Computed values

Calculations on the (1 0 0) face of Hf$_{3}$CoGe$_{2}$ in Pnma (15.8 Å thick film) with DFT-PBEsol yield a surface energy σ of 1.89 J/m2.